Simulation summary

LDA gives a freestanding sheet of ordered In<sub>0.5</sub>Ga<sub>0.5</sub>Se<sub>0.5</sub>Te<sub>0.5</sub> (space group R3m, No. 160) (1-layer slab) a harmonic mean of the directional hole effective masses of 0.188 m0.
PBEsol predicts that the (111) surface of L12 MnNi3 (space group Pm-3m) (4.0 Å film) has a net magnetic moment μ of 1.38 Bohr magnetons per atom.
PBE gives the (10-10) surface plane of cobalt(II) selenide (space group P6<sub>3</sub>/mmc, No. 194) (12.3 Å thick layer) (remark: doubtful: it includes the strain energy of another functional's geometry) an E<sub>surf</sub> of 0.53 J/m2.
LDA+U predicts that ordered PbHf<sub>0.5</sub>Ti<sub>0.5</sub>O<sub>3</sub> (space group P4mm, No. 99) has a V/N of 12.9 Å^3/atom.
PBE gives the (11-20) surface plane of ScAl<sub>2</sub>P<sub>3</sub> (space group P-6m2, No. 187) (5.4 Å thick layer) an average distance from each atom to its closest neighbor of 2.439 angstrom, a separation of the film's two opposite outermost atomic planes of 4.215 angstrom and a minimum distance between any two atoms of 2.380 angstrom.
PBE predicts that the (11-20) surface of Zn3SSe2 (space group P3m1) (8.0 Å film) has an E<sub>surf</sub> of 0.31 J/m2.
PBEsol gives the (11-20) surface plane of ordered Cs<sub>0.5</sub>Rb<sub>0.5</sub>H (space group R-3m, No. 166) (4.3 Å thick layer) a conduction band minimum below the vacuum level of 0.82 eV.
r2SCAN predicts that a sheet of NiClBr (space group R3m) (2 layers) has a highest spin moment of any atom of 1.533 Bohr magnetons.
MACE-MPA-0 (machine-learned potential) predicts that a neutral N vacancy (V<sub>N</sub>) (next to 6 Hf) in Hf<sub>6</sub>ZrInN<sub>8</sub> (space group I4/mmm, No. 139) (supercell size: 32 atoms, reference: pure elements) has a formation energy E<sub>f</sub> of 3.02 eV.
PBEsol gives the (010) surface of Ru2PtNi (space group Cm) (4.0 Å film) an average distance from each atom to its closest neighbor of 2.470 angstrom, a separation of the film's two opposite outermost atomic planes of 2.653 angstrom and a minimum distance between any two atoms of 2.362 angstrom.
PET-OMat-S (machine-learned potential) gives PtFeCo<sub>6</sub> (space group Fm-3m, No. 225) a Hill-averaged shear modulus G<sub>H</sub> of 87.10 GPa, an E<sub>Hill</sub> of 225.2 GPa, a C<sub>11</sub> of 246.9 GPa, a C<sub>12</sub> of 148.3 GPa, a C<sub>44</sub> of 127.5 GPa and a maximum phonon frequency at Γ (simulation cell) of 265.2 1/cm.
LDA gives the (110) surface of CoCuAl (space group F-43m) (7.7 Å film) a net magnetic moment μ of 0.45 Bohr magnetons per atom.